We ran HISS on a S_{O}-V_{Ga} pair in beta-gallium sesquioxide (C2/m) (Ga site with 4 O at avg. 1.84 Å and O site with 4 Ga at avg. 2.01 Å, spin moment 1 μB for charge +2 and 0 μB for charge +1, metastable state at charges +2 and +1) (remark: it has rearranged away from the named sites; one charge is never the lowest (negative U); the same atoms are lower as another defect) and found that its mass-weighted lattice relaxation ΔQ between the +2 and +1 charge states is 2.93 amu^½ Å and its ΔR_max between charge states +2 and +1 is 0.19 Å.

We ran HSE06 on r2SCAN geometries on an H atom (neighbours Ga at 1.54 Å (which has 3 O); nearest O at 2.39 and 2.78 Å) at an O vacancy with one H 2.3 Å away (charge -1; as H on metal; the missing O was bonded to 1 In and 2 Ga; the metals nearest to the vacant site are Ga at 1.5 Å, Zn at 1.6 Å, Zn at 2.3 Å, Ga at 2.5 Å and Ga at 3.0 Å) in amorphous InGaZnO4 (remark: such values missed their lab check, which had only other elements; a learned potential made the glass; metals trap two of the electrons, and in HSE06 such forms are almost never as stable as charge +1) and found that its ²H quadrupolar coupling constant (C_Q) is 0.077 MHz and its ηQ is 0.09.

We ran DFT-r2SCAN on interstitial Ni in zinc-blende CdS (F-43m) (remark: a lower state may be missing) and found that its unpaired-electron count n_unp at a net charge of +2 is 2, its unpaired-electron count n_unp at a net charge of +1 is 1, its unpaired-electron count n_unp at a net charge of 0 is 0.0, its local magnetic moment on the Ni atom in charge state +2, within its PAW sphere is 1.42 μB and its local magnetic moment on the Ni atom in charge state +1, within its PAW sphere is 0.84 μB.

We ran ωB97X-D3(BJ) on gaseous Cr(CO)4(NCMe) (name: (acetonitrile)tetracarbonylchromium) and found that its vibrational zero-point energy is 2.223 eV.

We ran DFT-r2SCAN on Ga on Zr's site in monoclinic ZrO2 (P21/c) (net spin 2 μB at charge +1 and 1 μB at charge 0, in a metastable form at charge 0) (remark: the same atoms are lower as another defect; from an extrapolated curve; such values missed their lab check) and found that its Franck–Condon energy EFC in final charge state +1, from the ground-state geometry of initial charge state 0 is 0.81 eV and its SHR in charge state +1, from the geometry of charge state 0 is 26.

When Rh (fcc) sigma-9 (114)[1-10] symmetric tilt boundary containing Mg (solute on the Rh site 3.4 Å away from the interface plane, boundary area of 1.23 nm² per solute atom) is calculated with DFT-r2SCAN (remark: this method missed its lab check), the energy change on moving the solute from a substitutional site in bulk Rh to the segregation site is -0.11 eV.

We ran HSE06 on r2SCAN geometries on P63mc 4H-SiC with 2.78% V occupancy of the Si sublattice (1.3×10²¹ cm⁻³) (neutral dopants periodically arranged on quasi-cubic sites (4 C neighbors, Cs symmetry), undoped lattice constants from r2SCAN, SOC omitted) (remark: not checked against measurements; another form is close in energy, and other methods may prefer it; other states lie between the host-like edges) and found that its calculated doped-minus-undoped band gap difference using the host-like band edges is 0.012 eV and its calculated gap between occupied and unoccupied bands of the doped supercell at the sampled k-points is 2.247 eV.

We ran LC-ωPBE-D3(BJ)/SMD//B3LYP-D4 with no outer waters on the aqueous conversion of [Pb(C2H7NO)2(H2O)]²⁺ (roughly square pyramidal, singlet, ligand bound by 2 alcohol OH and 2 amine N, protonated at coordinated alcohol O ×2) to [Pb(C2H7NO)2(H2O)2]²⁺ (square pyramidal, singlet, ligand bound by 1 alcohol OH and 2 amine N, protonated at alcohol O and coordinated alcohol O) (balanced by liquid water; ligand, in any protonation state: ethanolamine) (remark: not checked against measurements) and found that its standard free energy change ΔG° at 25 °C is 24.8 kJ/mol.

When one He atom in amorphous TiSi2O6 (at one cell's bottleneck, in a ring of 3 Ti, 3 Si and 6 O atoms, centred 2.24 Å from the nearest atom of the undisturbed glass, closest contact He to O 2.38 Å) is calculated with r2SCAN+rVV10 (remark: not checked against measurements; a learned potential made the glass), the permeation activation energy EP (maximum along the most favorable pathway through the glass, measured from the free gas) is 0.27 eV, the migration barrier from the lowest-energy site to the highest saddle point on the most favorable path through the glass is 0.31 eV and the ZPVE contribution to the permeation energy barrier is 0.05 eV.

We ran r2SCAN on PBEsol geometries on random substitution of nickel by copper in nickel monosilicide (Pnma) (concentration 24% on the nickel sublattice, 12.0 per 100 sites overall) (remark: a cell changed shape, which a film might not allow) and found that its density of states at the Fermi level is 0.31 states/(eV atom).

When the dissociation of adsorbed BH3 into adsorbed BH2 and H on B-precovered Ru(10-15) (11.8 B atoms per nm²) (slab area 1.35 × 10⁻¹⁴ cm² per cell) is calculated with RPBE//rev-vdW-DF2, the barrier height from the adsorbed reactant to the transition state is 0.20 eV, the reverse barrier height, Eb,rev, from products at infinite separation on the surface is 0.33 eV, the ETS relative to the gas-phase reactant is -1.92 eV and the change in transition-state energy from the clean surface, with both energies relative to the gas is 0.28 eV.

We ran DFT-HSE06 on V_O near the amorphous-Al2O3/ZnO(11-20) interface (d = 0.8 Å from interface 2 into a-Al2O3, first shell 2 Al / 1 Zn) (remark: one site in one model; one charge is only metastable; includes a wider rearrangement of the stack; not converged with the cell's size; a lower structure may be missing; this method missed its lab check; includes rebonding) and found that its vertical CTL from q = +1 to q = +2 with respect to the ZnO VBM is 0.59 eV, its lattice relaxation energy following the vertical +1 → +2 transition is 3.11 eV and its 1D configuration coordinate offset ΔQ, charge states +2/+1 is 15.0 amu^½ Å.

When the etch step (*Si)SiBr3 + Cl2(g) → *SiCl + SiBr3Cl(g) (Cl2 breaking the last Si-Si back bond; once the site has reacted with 2 Br2) on Si(100)-(2×1), with one Br on each dimer atom (1.18 nm² cell) is calculated with r2SCAN+rVV10 (remark: includes the strain of a crowded layer; may include the relief of strain in an etched pit), the ZPVE term in ΔEr (sep. reactants → sep. products) is 0.05 eV.

When Br migration by the interstitial mechanism in wurtzite ZnO (P63mc) (path: the lowest for long-range travel, charge -1) is calculated with DFT-PBEsol (remark: not checked against measurements), the diffusion barrier is 0.71 eV.

We ran LAK ΔSCF on r2SCAN geometries on an O atom (neighbours Zn at 1.92 Å (which has 4 O), Zn at 2.02 Å (5 O), In at 2.15 Å (5 O), In at 2.23 Å (6 O)) in amorphous In-Zn oxide (In:Zn = 2:1) (defect-free, quenched sample 7) (remark: not checked against measurements; a learned potential made the glass) and found that its O 1s BE shift vs. mean O BE of the defect-free film is 0.35 eV.

We ran DFT-r2SCAN on an O atom (bonded to 2 In and 2 Zn; 3.34 Å from the defect) at interstitial H (charge -1; as H on metal; nearest metals In at 1.8 Å, In at 1.9 Å, Zn at 2.9 Å, Zn at 3.0 Å and Zn at 3.2 Å) in a-In-Zn-O (cation ratio In:Zn = 1:1) (remark: such values missed their lab check; a learned potential made the glass; usually not the lowest form at this charge) and found that its electric quadrupole coupling constant C_Q of the O-17 nucleus is 3.48 MHz and its ηQ is 0.74.

When an O atom (bonded to 1 In and 3 Zn; 3.13 Å from the defect) at interstitial H (charge +1; as a hydroxyl; nearest metals Zn at 2.4 Å, Zn at 2.4 Å, Zn at 2.5 Å, Zn at 2.5 Å and In at 3.0 Å) in a-In-Zn-O (cation ratio In:Zn = 1:3) is calculated with LAK on r2SCAN geometries (remark: such values missed their lab check; a learned potential made the glass; includes a lasting rearrangement of the glass), the electric quadrupole coupling constant C_Q of the O-17 nucleus is -1.46 MHz.

We ran HSE06 at r2SCAN's lattice on a Mg_{Al}-Si_{Al} pair in wurtzite aluminium nitride (P63mc) (charge +1, C1 symmetry, atom: the defect's Si, with 4 N as neighbours) and found that its highest local vibrational mode (LVM) frequency with only this atom allowed to move is 588 cm⁻¹.

When the elementary step SiH2Cl2* → SiH2Cl* + Cl* on NbSi2(10-12) (Si termination) with CH3 pre-adsorbed at 7.8 per nm² (slab area 1.53 × 10⁻¹⁴ cm² per cell) is calculated with harmonic transition-state theory on RPBE//rev-vdW-DF2 (remark: the surface itself rearranges; the layer rearranges into a higher form than its reference, and a lower one may exist; may include a further rebuilding of the surface), the base-10 logarithm of the per-site reverse rate constant in s⁻¹ at 300 °C and unit coverages is 0.8.

We ran ωB97M-V/SMD//B3LYP-D4 on the reaction of the OH⁻ anion with MoO2(OH)–OMoO2OH (model compound for MoO3) that cleaves the Mo–O linkage in water (without additional explicit water molecules, etchant 1 mol L⁻¹, hydrolysis route) (remark: this method missed its lab check; includes the metal's uptake of water; the metal may hold too few waters; with so few waters the separated reactants lie too high, so the etchant seems too reactive; forms with a further bridge, which can be much lower, were left out) and found that its G(reactant complex) − G(separated reactants) at 25 °C is -138.2 kJ/mol, its Gibbs free energy of activation for Mo–O bond cleavage at 25 °C relative to the separated reactants is -118.9 kJ/mol and its Gibbs free energy of the product complex relative to the separated reactants at 25 °C is -119.1 kJ/mol.

When acetic acid adsorbed on chlorinated α-Al2O3(0001), with 5.1 terminal Cl and 5.1 bridging OH per nm² (non-dissociative adsorption, θ = 0.73 nm⁻²) is calculated with HSE06-D3//r2SCAN+rVV10 (remark: not checked against measurements), the adsorption energy (negative if bound) is -1.09 eV.

We ran r2SCAN+rVV10//rev-vdW-DF2 on solid C14H29BN2 (SMILES C#CB(N(C(C)C)C(C)C)N(C(C)C)C(C)C) (crystalline molecular solid, Pbca phase, Z = 8 per primitive cell) (remark: the same calculation in rev-vdW-DF2 missed its lab check on differences between like compounds) and found that its static-lattice sublimation energy is 105.1 kJ/mol and its Δ_subH at 298 K (approximated by static Δ_subE − 2RT) is 100.2 kJ/mol.

When gaseous PH2Me (name: methylphosphine) is calculated with binary-encounter-Bethe (BEB) theory on G0W0 levels//ωB97X-D3(BJ) (remark: not checked against measurements), the 10 eV total electron ionisation (EI) cross-section is 0.0453 Å², the 12 eV total electron ionisation (EI) cross-section is 0.442 Å², the 15 eV total electron ionisation (EI) cross-section is 1.35 Å², the 20 eV total electron ionisation (EI) cross-section is 3.29 Å², the 30 eV total electron ionisation (EI) cross-section is 5.91 Å² and the 50 eV total electron ionisation (EI) cross-section is 7.69 Å².

When the reaction CH3CHCH2* → CH2CHCH2* + H* on Ir(211) precovered with 7.3 CO per nm² (1.09 nm² cell) is calculated with rev-vdW-DF2 (remark: this method missed its lab check on clean surfaces' barriers; the layer has a lower arrangement that the search missed; the barrier may be too high, as the path starts above the reactants' lowest state; the layer rearranges into a higher form than its reference, and a lower one may exist; any barrier to entering the layer is left out), the ETS relative to the gas-phase reactant is -1.04 eV.

We ran DFT-HSE06 on Hf_In near the a-HfO2/a-In3GaZn2O8 interface (distance to interface 1 = 6.6 Å, in a-In3GaZn2O8, O coordination number 6) (remark: one site in one model) and found that its net spin magnetic moment in charge state +1 is 0.00 μB, its shortest bond length of the Hf atom, to O, charge state +1 is 2.027 Å and its IAO atomic charge of Hf for the defect in charge state +1 is 1.65 e.

We ran DFT-HSE06 on the Pt_{Pb} defect in tetragonal lead(II) titanate (μi = μi(pure element) for every species) (remark: a hybrid suits this metal reservoir poorly; not checked against measurements) and found that its midgap formation energy is 2.26 eV, its thermodynamically stable charge state at EF = E_VBM + Eg/2 is 0.00 e, its energy of formation for net charge +4 with the electron chemical potential at the VBM is 1.99 eV, its energy of formation for net charge +1 with the electron chemical potential at the VBM is 2.04 eV and its energy of formation for net charge 0 with the electron chemical potential at the VBM is 2.26 eV.

We ran r2SCAN+rVV10 on the reaction Mg-O + H2 → Mg-H + H-O of one molecule with one Mg-O bond in MgSiO3 (amorphous) (at one 2.01 Å bond chosen for a low-lying TS, where the attacked Mg has 4 O neighbors and the leaving O has 1 Si and 3 Mg, at 88°, 91° and 122° to the bond) (remark: barely checked against measurements; a learned potential made the glass; other bonds change too; probably about 0.2 eV too low, to judge by coupled cluster on molecules; the search is unsure in glasses with a metal; a higher saddle may lie on the way) and found that its activation energy relative to the molecule's lowest-energy state next to the bond is 0.84 eV.

We ran DFT-r2SCAN on the defect pair of chlorine and off-center oxygen, each replacing one nickel atom, in nickel monoaluminide (Pm-3m) (CsCl structure, 108-atom host supercell, relaxed distance 2.65 Å, ideal site distance 2.86 Å, 2 common host neighbors, O with 4 Al and 1 Ni neighbors) (remark: not checked against measurements; may include binding to the vacancy beside O; the interaction reaches far, so further shells and periodic images may matter) and found that its binding energy Eb (positive values indicate an attractive interaction) is 0.635 eV.

We ran PW6B95-D3(BJ) on a saddle from the learned potential OrbMol-v2 on the gas-phase ligand exchange RuCl4 + Zn(C2H5)2 → Ru(C2H5)Cl3 + Zn(C2H5)Cl (remark: not checked against measurements; DFT didn't confirm this saddle; a ground state's spin is unsure) and found that its saddle-point electronic energy on the singlet PES relative to the reactant asymptote is -29.3 kJ/mol.

When the reaction Al-O + H2 → Al-H + H-O of one molecule with one Al-O bond in HfAl2O5 (amorphous) (FS, typical bond of 1.79 Å, Al bonded to 4 O, leaving O to 1 Al and 2 Hf at 120° and 128° to it) is calculated with r2SCAN+rVV10 (remark: a learned potential made the glass; other bonds change too; the attacked bond doesn't fully break), the d(Al–O) between the attacked and leaving atoms is 1.95 Å, the separation between the Al under attack and the incoming molecule's attacking H is 1.70 Å, the distance between the molecule's attacking and transferred hydrogen atoms is 2.50 Å and the O(leaving)–H(transferred) distance is 1.00 Å.

When an O atom (of a hydroxyl; neighbours Ga at 1.94 Å (which has 4 O), Zn at 2.04 Å (4 O); H at 0.970 Å; 0.97 Å from the defect) at interstitial H (charge +1; as a hydroxyl; nearest metals Ga at 2.5 Å, Zn at 2.5 Å, In at 3.0 Å, Ga at 3.4 Å and In at 3.4 Å) in a-In–Ga–Zn–O with cation ratio In:Ga:Zn = 1:4:1 (1 eV broadening, energies calibrated against the measured ZnO peak) is calculated with r2SCAN with a full core hole (remark: not checked against measurements; a learned potential made the glass), the oxygen K-edge photoabsorption cross section at peak 1 of 2 is 1.65 Mb and the X-ray absorption cross-section σ at the 2nd of 2 O K-edge peaks is 0.70 Mb.

When a free-standing (001) slab of antipolar orthorhombic (Pbca) HfO2 with 6 cation layers (Miller indices referred to a 10.0 × 5.2 × 5.0 Å cell, clean surfaces, 2 La substituting for Hf and 1 O vacancy per 52 Å² cell, dopants in the central layers) is calculated with one-shot HSE06 on r2SCAN+rVV10 orbitals and geometries (remark: not checked against measurements; the k-mesh can miss a band edge), the ionization potential (IP) at the face with the higher vacuum level is 7.83 eV, the ionisation potential referenced to the lower of the two faces' vacuum levels is 7.75 eV, the electron affinity of the surface with the higher vacuum level is 2.90 eV, the χ (surface with lower E_vac) is 2.81 eV and the calculated band gap (counting any surface states) is 4.94 eV.